Computed values

According to r²SCAN+rVV10, the reaction Si3H8(g) → Si2H5* + SiH3* (dissociative adsorption) at two bonded surface atoms (bare Si and bare Si) on H-terminated Si(110) except at the reaction site (cell cross-section 1.25 nm² parallel to the surface) has a zero-point correction to the activation barrier (from the adsorbed state) of -0.05 eV, a zero-point correction to the transition-state energy (relative to the separated reactants) of -0.02 eV, a zero-point correction to the adsorption energy before reaction of 0.03 eV and a zero-point correction to the reaction energy (from the separated reactants to the product) of 0.08 eV. At the r²SCAN+rVV10 level, the reaction O-H* + ZrCl4 → O-ZrCl3* + HCl (first ligand exchange) on hydroxylated α-cristobalite SiO2(101) with 4.9 single silanols per nm² (cell cross-section 1.63 nm² parallel to the surface) (remark: the saddle may be that of another motion) shows a zero-point correction to the activation barrier (from the adsorbed state) of -0.11 eV and a zero-point correction to the transition-state energy (relative to the separated reactants) of -0.08 eV.